Task: estimate the HSE06-D3(BJ)//r²SCAN+rVV10 result for the ligand transfer O* + WOF4 → O-WOF3* + F*, which hands F to a top Si atom (originally bonded to 4 O) on amorphous SiO<sub>2</sub> with 1.4 free OH per nm² (1.45 nm² cell) (remark: not checked against measurements; one patch of a glass that a learned potential made; the site is in a strained three-membered ring; the surface is metastable, as it has a lower form).
Answer: adsorption energy before reaction (negative if bound) -1.01 eV, reaction energy (from the separated reactants to the product) -2.17 eV and reaction energy (from the separated reactants to the product, at the best site found) -2.29 eV

Q: What does r²SCAN+rVV10 give for the etch step (*N)SiF3 + H(g) → *N• + SiHF3(g) (H• breaking the last Si-N back bond, from the Si side; once the site has reacted with 2 HF) on β-Si<sub>3</sub>N<sub>4</sub>(0001) (NH<sub>2</sub>: 6.0 nm⁻², NH: 6.0 nm⁻²) (1.50 nm² cell) (remark: not checked against measurements)?
A: The adsorption energy before reaction (negative if bound) is -0.14 eV, the reaction energy (from the separated reactants to the separated products) is 0.72 eV, the reaction energy (from the separated reactants to the adsorbed products, before desorption) is 0.34 eV and the desorption energy of the gaseous product is 0.38 eV.

Task: estimate the r²SCAN+rVV10 result for the reaction Si(SiH3)4(g) → Si(SiH3)3* + SiH3* (dissociative adsorption) at two bonded surface atoms (bare Si and bare Si) on otherwise H-covered Si(110) (1.25 nm² cell) (remark: not checked against measurements).
Answer: adsorption energy before reaction (negative if bound) -0.70 eV and reaction energy (from the separated reactants to the product) -2.34 eV

Task: estimate the RPBE//r²SCAN+rVV10 result for the etch step (*Ge)2(*GeH)Ge(SH) + HCl(g) → (*Ge)2(*GeH)GeCl + H2S(g) (HCl replacing SH) on Ge(100)-(2×1), with one SH and one H on each dimer, and every SH on the same side of the row (at the Ge that starts bonded to S at 2.27, Ge at 2.45, Ge at 2.46 and Ge at 2.51 Å, whose 2.27 Å bond breaks, 1.28 nm² cell) (remark: not checked against measurements).
Answer: adsorption energy before reaction (negative if bound) -0.02 eV, reaction energy (from the separated reactants to the separated products) -0.22 eV, reaction energy (from the separated reactants to the adsorbed products, before desorption) -0.13 eV and desorption energy of the gaseous product -0.08 eV